At the PBE level, KNbAs2 [#122] shows a formation energy of -0.2 eV per atom.
At the HSE06+D3 level, Hf2Sn2Se5S [#31] shows a formation energy of -1.1 eV per atom.
At the r2SCAN+U level, MnMoSCl3 [#6] shows a formation energy of -1.3 eV per atom.
According to r2SCAN, CsLaCl3 [#221] has a formation energy of -2.3 eV per atom.